Computed values

Ga dangling bond (backed by three N) with added SH near the interface of HfO2 on GaN(0001), 0.7 Å into the GaN from interface 1, the Ga face, (0001), of GaN against HfO2 by hybrid DFT (HSE06) (remark: one site in one model; the site was built around H, so may be tight; a lower structure may be missing; its depth differs with its charge; not checked against measurements) → binding energy (positive if bound) relative to a free SH radical (charge +1 before and after) 0.81 eV
Si dangling bond (backed by one Ge, one O and one Si) with added SH near the interface of HfO2/SiO2 on Si0.5Ge0.5(001) strained to Si, 0.6 Å into the Si0.5Ge0.5 from interface 1, the upper (001) face of Si0.5Ge0.5 against SiO2 by DFT (r2SCAN) (remark: one site in one model; the site was built around H, so may be tight; a lower structure may be missing; not checked against measurements) → binding energy (positive if bound) relative to a free SH radical (charge 0 before and after) 2.90 eV, binding energy (positive if bound) relative to a free SH radical (Fermi level at the VBM of Si0.5Ge0.5) 2.90 eV, binding energy (positive if bound) relative to a free SH radical (Fermi level at mid-gap of Si0.5Ge0.5) 2.90 eV, binding energy (positive if bound) relative to a free SH radical (Fermi level at the CBM of Si0.5Ge0.5) 2.90 eV
Ge dangling bond backed by Ge_2O, with added SH, in the interface region of HfO2 on a Ge(001) substrate, 0.3 Å into the Ge from interface 2, the lower (001) face of Ge against HfO2 by DFT (r2SCAN) (remark: one site in one model; the site was built around H, so may be tight; a lower structure may be missing; not checked against measurements) → binding energy (positive if bound) relative to a free SH radical (charge +1 before and after) 1.42 eV
Si dangling bond (backed by three C) with added SH near the interface of Al2O3 on 4H-SiC(0001), 0.9 Å into the 4H-SiC from interface 1, the Si face, (0001), of 4H-SiC against Al2O3 by hybrid DFT (HSE06) (remark: one site in one model; the site was built around H, so may be tight; a lower structure may be missing; the passivant also bonds to other atoms; the passivant doesn't stay bonded at the defect; the defect moves or rebonds away from this site; its depth differs with its charge; not checked against measurements) → binding energy (positive if bound) relative to a free SH radical (charge +1 before and after) 0.25 eV, binding energy (positive if bound) relative to a free SH radical (Fermi level at the VBM of 4H-SiC) 0.97 eV